Task: estimate the GW (G0W0@r2SCAN) result for LuSBr (space group Pmmn).
Answer: calculated band gap 4.61 eV

Q: What does PBE give for NiCSe (space group P213) (no spin)?
A: The density is 6.87 g/cm³, the cohesive energy is 4.39 eV/atom and the states at Fermi level is 0.12 per eV per atom.

Task: estimate the r2SCAN result for monoclinic Zr7Zn2Te2 (space group C2/m, no. 12).
Answer: bulk modulus 111 GPa

Q: What does r2SCAN+rVV10 give for PbIn2S4 (space group Pnma)?
A: The net magnetic moment is 0.00 μB per atom.

Task: estimate the PBEsol result for Cs2HfF6 (space group P-3m1).
Answer: formation energy -3.45 eV per atom

Task: estimate the r2SCAN result for triclinic YCuW2O8 (space group P-1, no. 2).
Answer: density 6.97 g/cm³, energy above competing phases 20 meV/atom and cohesive energy 6.33 eV/atom

Q: What does r2SCAN give for MgAgAs-type PrPtBi?
A: The volume is 27.1 Å³ per atom.

Task: estimate the PBE result for cubic LaTiO3 (space group Pm-3m) (no spin).
Answer: shear modulus 64 GPa and Young's modulus 171 GPa

Q: What does r2SCAN give for orthorhombic ordered Cd0.25Zn0.75S (space group Pmn21, no. 31)?
A: The density is 4.34 g/cm³, the energy above competing phases is 8 meV/atom and the cohesive energy is 3.09 eV/atom.

Task: estimate the r2SCAN+U result for orthorhombic LiFe2AsO6 (space group Pmn21, no. 31).
Answer: calculated band gap 2.68 eV

Q: What does r2SCAN give for tetragonal CoRh8 (space group I4/mmm, no. 139)?
A: The volume is 13.5 Å³ per atom.

Task: estimate the r2SCAN result for orthorhombic NiPdSi (space group Pnma, no. 62) (remark: the crystal is unstable).
Answer: energy given off on taking up solid S 0.64 eV per atom